DFT results

At the r2SCAN+rVV10 level, tetragonal (P42/nmc) ZrO2 with Sc on 9.38% of the cation sites and V on 9.38% of the cation sites (stress-free, one quasi-random Zr26Sc3V3O64 cell) (remark: not checked against measurements) shows a pseudocubic short-axis length of 5.050 angstrom, a b_pc (a_pc ≤ b_pc ≤ c_pc) of 5.090 angstrom and a maximum pseudocubic lattice parameter of 5.204 angstrom.

According to r2SCAN ΔSCF, an O atom (bonded to 1 W at 1.85 Å and 1 Hf at 1.95 Å with an angle of 127°; 2.7 Å from the defect's centre; 1.5 Å into the orthorhombic Hf0.5Zr0.5O2 from the electrode's outer plane that the polarization points away from) at F on O's site (1.9 Å into the orthorhombic Hf0.5Zr0.5O2 from the electrode's outer plane that the polarization points away from) in a stack of o-phase Hf0.5Zr0.5O2 with W(001) top and bottom electrodes and 6.0 added O per nm² (remark: atoms' shifts narrowly missed their lab check; one small model of the interface; the stack has a lower, rebuilt form; the shift's zero is unsure by a few tenths of an eV) has a core-level O 1s binding-energy shift (relative to the mean line 3 to 5.5 Å from the metal in the orthorhombic Hf0.5Zr0.5O2 without the defect) of -0.40 eV.

At the DD-PBE0 on HSE06 geometries level, B on C's site next to interstitial F in 4H-SiC [P63mc] (4H polytype, charge +1, spin 1/2, on the quasi-cubic site of C, about Cs symmetry, nucleus: Si with 3 C at 1.87 to 1.90 Å and 1 B at 1.92 Å, 1.92 Å from the atom with the most spin, mean of 2 alike) shows a site spin magnetisation (Voronoi-cell integration) of 0.018 electrons.

At the PBEsol level, Al_6 on bare Ge(100)-p(2×2) featuring buckled surface dimers, no passivation (most stable cluster geometry obtained, surface reaction not included) (remark: the same calculation in r2SCAN+rVV10 missed its lab check; may include a change of the surface itself; a larger cell may hold a lower, longer shape; the flat form isn't level) shows a cluster binding energy per atom vs. separated adatoms on the surface (positive = bound) of 0.46 eV, a formation energy per metal atom (reference: bulk metal) of 0.35 eV, an E_b = (E_slab + n E_atom − E_cluster/slab)/n of 3.46 eV, an energy required to break up into separate 4- and 2-atom clusters on the surface of -0.49 eV and an energy required to break up into separate 3- and 3-atom clusters on the surface of -0.53 eV.

According to ωB97M-V//ωB97X-D3(BJ), gaseous SnO (name: tin monoxide) (remark: not checked against measurements; unsure, as CCSD(T) disagrees) has a vertical ionization potential of 9.83 eV and an adiabatic ionization energy of 9.44 eV.

At the harmonic transition-state theory on optB88-vdW//rev-vdW-DF2 level, the reaction AlH(CH3CH(CH3)O)* → AlH* + CH3CH(CH3)O* on Al-terminated γ-TiAl(110) (remark: the same calculation in rev-vdW-DF2 missed its lab check on barriers) shows a decadic logarithm of the forward rate coefficient in s⁻¹ at 200 °C of 6.8, a decadic logarithm of the forward rate coefficient in s⁻¹ at 300 °C of 7.8, a decadic logarithm of the forward rate coefficient in s⁻¹ at 400 °C of 8.4 and a log10 k_b (s⁻¹ per site, unit coverages) at 300 °C of 9.4.

According to CCSD(T)//ωB97X-D3(BJ), the bimolecular gas-phase insertion step SiH2 + SiH4 → Si2H6 (remark: the same calculation in ωB97M-V missed its lab check on activation energies; part of the path wasn't followed, so the barrier may be higher) has a ΔH‡ (298 K, singlet, vs. separated reactants) of -28.5 kJ mol⁻¹.

At the LAK on r2SCAN geometries level, an O atom (bonded to 3 In and 1 Zn at 2.10 to 2.26 Å) in amorphous multicomponent oxide with In, Ga and Zn cations in a mole ratio of 4:1:1 (pristine structure from quench run 3) (remark: such values missed their lab check; a learned potential made the glass) shows a C_Q(¹⁷O) of 2.23 MHz.